{"compound": "monoclinic HfO2", "system": "arsenic substitutional on oxygen, O site type: 4 × Hf at mean 2.20 Å, spin polarization 0 μB at q = +5 and 1 μB at q = +4, metastable minimum used for q = +5", "method": "DD-r²SCAN", "remark": "it has rearranged away from the named sites; one charge is never the lowest (negative U); an unsure charge correction; such values missed their lab check", "PL FWHM (0 K, electron capture, initial charge +5) [eV]": 0.57}
{"compound": "GaN", "system": "chromium substitutional on gallium, spin-polarized, total moment 2 μB at charge state +1 and 3 μB at charge state 0", "method": "r²SCAN", "remark": "such values missed their lab check", "emission FWHM at 0 K for hole capture in charge state 0 [eV]": 0.46}
{"compound": "3C-SiC", "system": "nickel substitutional on silicon, spin-polarized, total moment 0 μB at charge state +2 and 1 μB at charge state +1", "method": "HISS", "remark": "such values missed their lab check", "PL FWHM (0 K, electron capture, initial charge +2) [eV]": 0.36}
{"compound": "beta-Si3N4", "system": "osmium substitutional on silicon, spin-polarized, total moment 1 μB at charge state +1 and 0 μB at charge state 0", "method": "DD-r²SCAN", "remark": "such values missed their lab check", "PL FWHM (0 K, electron capture, initial charge +1) [eV]": 0.51, "emission FWHM at 0 K for hole capture in charge state 0 [eV]": 0.49}